Simulation summary

r2SCAN+D3(BJ) predicts that a neutral La vacancy in LaSc3O6 (R3) (40-atom cell) has a total magnetic moment per cell of 3 Bohr magnetons and a largest single-site spin moment (m$_{max}$) of 0.696 Bohr magnetons. PBEsol gives Ge$_{Al}$ (site 3 of 4) in ordered AlP$_{0.5}$As$_{0.5}$ (R3, rhombohedral) (1 in 16) (remark: doubtful: the moment doesn't fit the electron count, so bands are partly filled on this k-mesh) a total magnetic moment per cell of 0.852 Bohr magnetons and a largest single-site spin moment (m$_{max}$) of 0.087 Bohr magnetons. r2SCAN+D3(BJ) gives Ge$_{Bi}$ (6-fold site) in SrBi$_{2}$TiO$_{6}$ (R3, rhombohedral) (1 in 6) a total magnetic moment per cell of 1 Bohr magnetons and a largest single-site spin moment (m$_{max}$) of 0.175 Bohr magnetons. r2SCAN predicts that S$_{F}$ (site 4 of 5) in NaZr$_{2}$VF$_{11}$ (C2/m, monoclinic) (1 in 22) has a total magnetic moment per cell of 5 Bohr magnetons and a largest single-site spin moment (m$_{max}$) of 2.045 Bohr magnetons. AK13 gives N$_{O}$ (site 3 of 3) in double perovskite Ca$_{2}$NiWO$_{6}$ (1 in 24) a total magnetic moment per cell of 7 Bohr magnetons and a largest single-site spin moment (m$_{max}$) of 1.661 Bohr magnetons. r2SCAN predicts that Lu$_{Mg}$ (4-fold site) in low-pressure Mg$_{3}$BN$_{3}$ (1 in 24) (remark: doubtful) has a total magnetic moment per cell of 0.778 Bohr magnetons and a largest single-site spin moment (m$_{max}$) of 0.022 Bohr magnetons. r2SCAN+rVV10 predicts that Mn$_{In}$ in TlSe-type In$_{0.5}$Ga$_{0.5}$Te (1 in 8) (remark: doubtful: the moment doesn't fit the electron count, so bands are partly filled on this k-mesh) has a total magnetic moment per cell of 5.678 Bohr magnetons and a largest single-site spin moment (m$_{max}$) of 5.079 Bohr magnetons. LAK gives Si$_{As}$ (site 3 of 3) in Al$_{7}$N$_{2}$As$_{5}$ (Cm, monoclinic) (1 in 10) (remark: doubtful) a total magnetic moment per cell of 0.234 Bohr magnetons and a largest single-site spin moment (m$_{max}$) of 0.032 Bohr magnetons. TASK predicts that neutral V$_{Mg}$ in MgAl$_{2}$Se$_{4}$ (I-4, tetragonal) (35-atom cell) has a total magnetic moment per cell of 2 Bohr magnetons and a largest single-site spin moment (m$_{max}$) of 0.257 Bohr magnetons. B3PW91 predicts that Fe$_{3}$Nb$_{3}$SO$_{11}$ (P1, triclinic) (far pair) (remark: not the ground state; doubtful: the run may have ended in a false, metastable or unconverged electronic or spin state) has a total magnetic moment per cell of 28 Bohr magnetons. LDA predicts that neutral Zr$_{Lu}$ (site 1 of 2) in Lu$_{4}$Zr$_{3}$O$_{12}$ (P-1, triclinic) (38-atom cell) has a total magnetic moment per cell of 0.996 Bohr magnetons and a largest single-site spin moment (m$_{max}$) of 0.307 Bohr magnetons. rev-vdW-DF2 gives a neutral Ra-on-Zr antisite in Ra2ZrSnO6 (Fm-3m) (40-atom cell) (remark: doubtful) a total magnetic moment per cell of 0.249 Bohr magnetons and a largest single-site spin moment (m$_{max}$) of 0.039 Bohr magnetons. LDA+U gives Cl$_{N}$ (site 4 of 7) in Ta$_{2}$Nb$_{3}$V$_{2}$N$_{7}$ (P3m1, trigonal) (14.3% Cl) (remark: doubtful) a total magnetic moment per cell of 0.262 Bohr magnetons and a largest single-site spin moment (m$_{max}$) of 0.222 Bohr magnetons. PBEsol gives neutral V$_{Cl}$ (12-fold site) in EuCl$_{2}$ (Pnma, orthorhombic) (24-atom cell) a total magnetic moment per cell of 57 Bohr magnetons and a largest single-site spin moment (m$_{max}$) of 6.939 Bohr magnetons. LDA gives neutral V$_{H}$ in NaMgIrH$_{6}$ (F-43m, cubic) (36-atom cell) (remark: doubtful: the moment doesn't fit the electron count, so bands are partly filled on this k-mesh) a total magnetic moment per cell of 0.851 Bohr magnetons and a largest single-site spin moment (m$_{max}$) of 0.228 Bohr magnetons. HSE06 predicts that P$_{O}$ (site 2 of 4) in CaAl$_{2}$O$_{4}$ (P2$_{1}$/m, monoclinic) (12.5% P) (remark: doubtful) has a total magnetic moment per cell of 0.333 Bohr magnetons and a largest single-site spin moment (m$_{max}$) of 0.115 Bohr magnetons.